compound  space group  system  method  result
ScPtGa  P31m, no. 157  Hg_{Ga} defect, 1 out of 9  OFR2  electronic density of states near the Fermi level (within about 0.4 eV) 0.583 states/eV per atom
V₂CuGa (010) surface  P2₁/m, no. 11  4.7 Å thick film  DFT (LDA)  electronic density of states near the Fermi level (within about 0.2 eV) 0.806 states/eV per atom
MgZn₆O₇  R3m, no. 160  V_{Zn} (q = 0) defect (site 1 of 6), supercell of 42 atoms  PBE0  total magnetization of the cell 2 μ_B; highest spin magnetic moment among all atomic sites 0.551 μ_B
Y₆AsSb₅  C2/m, no. 12  -  DFT-HSE06  calculated bandgap energy 0.0 eV
Mg₆ZnAl  C2/m, no. 12  Mg_{Al} (q = 0) defect, 32-atom supercell, elemental reference states  DFT-PBEsol  formation enthalpy 0.1 eV
BaSr₂In₃Sn₃H₃  R3, no. 146  -  PET-OMAD-S (machine-learned potential)  S-wave velocity of the polycrystalline material 1.859 km/s; Debye temperature from elastic wave velocities 212.2 K
cubic Laves phase NbCo₂  -  Pb_{Nb} defect, 1 out of 8  DFT-PBEsol  ΔE_sub 1.5 eV
CeTi₂O₆ (11-20) surface  P-31m, no. 162  10.1 Å thick film  r2SCAN+rVV10  γ_surf 1.3 J m-2